First-principles data

| formula | symmetry | case | method | remark | result |
|---|---|---|---|---|---|
| tetragonal AgPS2 | P4mm | - | PBEsol+D3(BJ) | without LO-TO splitting | highest Γ-point phonon frequency 478 1/cm |
| orthorhombic Ir10TiTa | Pmmm | -2% biaxial strain in the (001) plane | r2SCAN meta-GGA | - | unit-cell parameter a 3.792 Å; cell length b 3.798 Å; c 11.85 Å; density ρ 20.93 g/cm^3; mean nearest-neighbor separation 2.684 Å; minimum first-shell coordination distance d_min of Ti 2.683 Å |